- KPtF6 in R-3: SevenNet-l3i5 (machine-learned potential) lowest optical phonon at the zone centre (negative if imaginary) 56.02 cm⁻¹
- tetragonal Mg₂NbPd₃ in P4/mmm, +2% biaxial strain parallel to (100), zero out-of-plane strain: hybrid DFT (HSE06) lowest optical phonon at the zone centre (negative if imaginary) 75.18 cm⁻¹
- infinite-layer SrCuO₂ in P4/mmm, uniaxial strain ∥ [100]: +2.25%, transverse dimensions constant: hybrid DFT (HSE06) lowest optical phonon at the zone centre (negative if imaginary) 142.6 cm⁻¹
- CuIn2AsSe2 in I-4m2, +1.5% biaxial strain in the (001) plane: PBEsol+SOC lowest optical phonon at the zone centre (negative if imaginary) 42.84 cm⁻¹